Simulation summary

The (1-11) surface plane of triclinic AlPSSe3 (space group P1) (terminated by half a plane of Se, with AlP beneath, from the bulk band edges) was studied in r²SCAN+rVV10, where its electron affinity (EA) equals 5.4 eV.
The (311) surface plane of rocksalt LaN (terminated by half a plane of La, with N beneath, from the bulk band edges) was studied in HSE06 hybrid DFT, where its electron affinity (EA) equals 1.7 eV.
Within HSE06 hybrid DFT, the (110) surface plane of tetragonal AsMnO8Y2 (space group I-4m2) (terminated by 2 O, with YAs beneath, from the bulk band edges) is found to have an electron affinity (EA) of 5.1 eV.
Within HSE06 hybrid DFT, the (010) surface plane of orthorhombic Ni3O8V2 (space group Cmce) (terminated by half a plane of NiO2, with NiVO2 beneath, from the bulk band edges) is found to have an electron affinity (EA) of 3.4 eV.
Within r²SCAN+U+rVV10, the (100) surface of CrF5 (space group Pbcm) (ending in F over F and Cr, from the bulk band edges) is found to have an electron affinity (EA) of 8.2 eV.
Within r2SCAN meta-GGA, the (110) surface of Ba3Ga10GeO20 (space group C2/m) (ending in O over Ga and O, from the bulk band edges) is found to have an electron affinity (EA) of 3.5 eV.
The (0001) surface plane of hexagonal C6CoDyN6 (space group P6_3/mmc) (terminated by half a plane of Co, with 3 C beneath, from the bulk band edges) was studied in r2SCAN meta-GGA (remark: 4f levels left out), where its electron affinity (EA) equals 2.8 eV.
The (010) surface plane of orthorhombic Cs2MnSnTe4 (space group Fddd) (terminated by 2 Te, with Cs2MnSn beneath, from the bulk band edges) was studied in HSE06 hybrid DFT, where its electron affinity (EA) equals 3.8 eV.
The (11-20) surface plane of rhombohedral NbO12P3Sn (space group R3c) (terminated by 4 O, with P and 2 P beneath, from the bulk band edges) was studied in r2SCAN meta-GGA, where its electron affinity (EA) equals 7.2 eV.
Within r2SCAN meta-GGA, the (001) surface of Y3TaO7 (space group Cmcm) (ending in Y2O3 over 2 O, from the bulk band edges) is found to have an electron affinity (EA) of 0.6 eV.
The (01-12) surface plane of rhombohedral F6MgSn (space group R-3) (terminated by half a plane of F, with 2 F and MgSn beneath, from the bulk band edges) was studied in r2SCAN meta-GGA, where its electron affinity (EA) equals 5.1 eV.
The (10-14) surface plane of rhombohedral CSY2 (space group R-3m) (Y-terminated, with CS beneath, from the bulk band edges) was studied in HSE06 hybrid DFT, where its electron affinity (EA) equals 3.4 eV.